Simulation summary

Crystal & Symmetry & System & Method & Remark & ΔE_sub [eV] \\
\hline
ScNi2Zn10 & P-1, triclinic & Ag at the Ni position (AgNi), 1 in 4 & DFT-LDA & doubtful: it includes the strain energy of another functional's geometry & 0.91 \\
BaMgPt2Zn & I-4m2 & Au substituting for Pt, 1 in 10 & PET-OMAD-S (machine-learned potential) & - & 0.29 \\
Nb2CN & P6_3/mmc, hexagonal & P at the C position (PC), 1 in 8 & r²SCAN+SOC & - & 0.31 \\
MgRuRhSi & F-43m, cubic & Sn at the Si position (SnSi), 1 in 8 & r²SCAN & - & 1.20 \\
MgHfZrZn & P4mm, tetragonal & W at the Hf position (WHf), 1 in 8 & HSE & doubtful: the cell isn't fully relaxed & 1.61 \\
CdAs2 & I4_122, tetragonal & Au at the Cd position (AuCd), 1 in 8 & HSE & doubtful: it includes the strain energy of another functional's geometry & 1.21 \\
β-CoSO4 & - & P at the O position (PO) (3-fold site), 1 in 32 & HSE & not the ground state; doubtful: it includes the strain energy of another functional's geometry & 6.28 \\
L10 AuCu & P4/mmm, tetragonal & Cd at the Au position (CdAu), 1 in 16 & r²SCAN+SOC & - & 0.12 \\